Computed values

formula	case	functional	remark	result
H at the coincidence interface of Ru(0001) with two sheets of graphene	most stable site, one solute atom per 0.82 nm², matched at 13:16 surface cells, rotated by 13.9°, graphene strained by -1% and -1%	r2SCAN+rVV10	an idealized interface, with no sites tried inside the graphene	shortest H-Ru distance from the solute 1.81 Å; shortest H-C distance from the solute 2.22 Å; Bader charge of the H solute -0.26 e; Hirshfeld magnetic moment of the H solute 0.00 μB; Voronoi volume of the H solute 9.5 Å³
interstitial H at the RuAl(110)/Ti-terminated TiN(111) interface	minimum-energy site, areal solute density 1/1.64 nm⁻², commensurate 13:21 surface cells, θ = 11.3°, ε(TiN) = 1.7%, -1.2%	DFT-r2SCAN	an idealized interface, with no sites tried inside the TiN	shortest H-Ru distance from the solute 1.73 Å; shortest H-Ti distance from the solute 1.95 Å; Bader charge of the H solute -0.57 e; Voronoi volume of the H solute 9.3 Å³